First-principles data

Task: estimate the rev-vdW-DF2 result for the reaction Al(C2H5)3* → Al(C2H5)2* + C2H5* on Al-terminated γ-TiAl(110) precovered with 8.8 Cl per nm² (1.37 nm² cell) (remark: the surface itself rearranges; counts from the reactant's rearranged layer; the top may be too high, as its layer is in a higher form than the reactant's; the search may have missed a lower arrangement of the layer; may include a further rebuilding of the surface; the layer is metastable).
Answer: d(Al–C) at the transition state for the bond being cleaved 3.42 Å, modulus of the imaginary harmonic frequency of the transition structure on a rigid slab 43 1/cm, total net Bader charge of the adsorbed species in the TS geometry 0.16 e and E_ZPE(TS) − E_ZPE(IS) 0.04 eV